DFT results

[TASK on r2SCAN geometries] crystalline InGaZnO4 (R3m) at a substitutional W doping level of 1.4×10²¹/cm³ (In-site fraction 11.1%), layered Ga/Zn ordering, periodically repeated neutral impurities of Cs symmetry, r2SCAN lattice of the pure host crystal, spin-orbit coupling not included (remark: not checked against measurements; dopant states pin the Fermi level, so the carrier count is an estimate): mean energy of the majority-spin W d level in the conduction band (above the valence band edge) = 3.03 eV, bottom of the majority-spin W d level in the conduction band (above the valence band edge) = 2.62 eV, top of the majority-spin W d level in the conduction band (above the valence band edge) = 3.19 eV, filling of the majority-spin W d level in the conduction band = 98 %, share on W of the majority-spin W d level in the conduction band = 77 %